Computed values

Formula & Case & Functional & Remark & log10 k$_f$(200 °C) in s⁻¹ & log10 k$_f$(300 °C) in s⁻¹ & log10 k$_f$(400 °C) in s⁻¹ & log10 k$_b$ (s⁻¹ per site, unit coverages) at 300 °C \\
\hline
CHNH$_2$* dissociation into NH$_2$* and CH* on F-precovered Ir(111) (9.7 F/nm²) & lateral cell area: 1.03 nm² & harmonic transition-state theory on rev-vdW-DF2 & this method missed its lab check on clean surfaces' barriers & -0.6 & 1.9 & 3.7 & 4.4 \\